Calculated properties

Crystal, Space group, Theory, Remark, Enthalpy of formation [eV/atom]
Ti3B2O, C2/m, DFT-LDA, doubtful: it includes the strain energy of another functional's geometry, -1.46
CaMgV4O10 (calcium magnesium vanadium oxide), Amm2, DFT (PBEsol), -, -2.53
SrCaSe4 (strontium calcium selenide), C2/m, PBEsol+D3(BJ), doubtful: it includes the strain energy of another functional's geometry, -1.26
NiPd3InSb, P3m1, AM05, doubtful: it includes the strain energy of another functional's geometry, -0.33
MoVS2Se2, P-6m2, MACE-MPA-0 (machine-learned potential), doubtful: it includes the strain energy of another functional's geometry, -0.75
InGaAl3O8, Cm, DFT (PBEsol), -, -2.38
Ba-Ir-Al-Cd compound Ba2Ir2Al7Cd, P2/m, MS-B86bl, doubtful: it includes the strain energy of another functional's geometry, -0.43
CoSCl, C2/m, DFT-LDA, doubtful: it includes the strain energy of another functional's geometry, -0.75
In6BSb7, R3, DFT (r2SCAN), -, -0.10
Cu3Li, Pm-3m, hybrid DFT (HSE06), -, -0.03
Ba-Rh-Bi compound BaRh2Bi2, I4/mmm, rev-vdW-DF2, doubtful: it includes the strain energy of another functional's geometry, -0.39
NiAlGe (nickel aluminum germanide), F-43m, mBEEF, -, -0.50